DFT results

monoclinic BaBiO3 (C2/m) was studied in HSE06, where its mean separation ⟨d⟩ between bismuth and its 6 closest neighbors equals 2.209 Å.